amorphous As17Ge5Se78 / r2SCAN (remark: a learned potential made the glass) / total dielectric constant (electronic + ionic): 9.09
glassy Hf₀.₇₁Al₀.₂₉O₀.₇₄N₀.₇₄ / r²SCAN+rVV10 (remark: a learned potential made the glass) / ρ: 8.458 g/cm3 / elastic modulus: 171 GPa / avg. CN of cations: 5.43 / average bond length d_avg: 2.070 angstrom / energy of formation: -2.56 eV atom⁻¹